Formula	Symmetry	System	Method	Remark	Result
fergusonite yttrium orthoniobate	C2/c	(010)-oriented surface, 10.9-Å-thick slab	PBEsol	-	ionization potential 7.1 eV
ZrReSi	P-62m	(10-10)-oriented surface, 12.0-Å-thick slab	PBEsol	-	density of states within about 0.2 eV of the Fermi level 0.548 states/eV per atom
Sr2CaO3	P-3m1	-2.4% biaxial strain in the (0001) plane ({111} of the parent cubic lattice)	r2SCAN	-	calculated widest gap near the Fermi level 3.765 eV; calculated gap between filled and empty levels 3.765 eV
ordered Hf0.25Ti0.25Zr0.5O2	P1	-	HSE06	doubtful: it includes the strain energy of another functional's geometry	energy of mixing from HfZrO4 and TiZrO4 in the P21 structure -6.303 meV/atom
rocksalt tantalum(IV) carbide	Fm-3m	(001)-oriented surface, 4.4-Å-thick slab	PBEsol	-	mean distance to the nearest neighbour 2.145 Å; distance between the film's outermost nuclei 2.268 Å; shortest distance between two atoms 2.145 Å
InAl2P3	-	(010) film, film thickness ~12 Å, {110}-oriented with respect to the parent cubic axes, As in place of the outermost P	HSE06@PBE	-	electron affinity 4.0 eV
sodium iron arsenide	P4/nmm	(100)-oriented surface, 5.8-Å-thick slab	PBEsol	doubtful	surface energy 1.1 J/m²
Li2TaNbO6	R3	-	PBE	doubtful: it includes the strain energy of another functional's geometry	energy of formation -2.6 eV per atom
Mg2Zn3S3Se2	R3m	-	SevenNet-0 (machine-learned potential)	-	elastic constant C44 20.00 GPa
In4GaPAs4	Imm2	-	PBEsol	-	lattice constant a 4.202 Å; lattice constant b 4.215 Å; lattice constant c 29.91 Å; density 5.390 g/cm³; mean distance to the nearest neighbour 2.565 Å; mean distance from P to its 4 nearest neighbours 2.501 Å
Hf2TaNb2C5	C2/m	-	PBEsol	-	volume 11 Å³ per atom
Mn2CoO3	Immm	(001)-oriented surface, 8.9-Å-thick slab	PBEsol	-	surface energy 1.4 J/m²